crystal  symmetry  theory  bulk modulus B [GPa]
La₃RhC₄  C2/m  DFT (r2SCAN)  98
SrMgZn₂F₈  Cmmm  DFT (r2SCAN)  90